DFT results

[DFT (PBE)] trigonal barium antimonate (No. 162), +1.2% biaxial strain in the (0001) plane (remark: without LO-TO splitting): maximum zone-center phonon frequency (no LO-TO splitting) = 611 cm-1
[MACE-MPA-0 (machine-learned potential)] tetragonal Bi1 Cl6 Cs2 Cu1 (No. 123) (remark: without LO-TO splitting): maximum zone-center phonon frequency (no LO-TO splitting) = 206 cm-1